DFT results

crystal & space group & theory & remark & hole mass (harmonic mean over directions) [m_e] \\
\hline
hafnium titanium oxide HfTiO$_4$ & #11 & r2SCAN+rVV10 & doubtful & 1.596 \\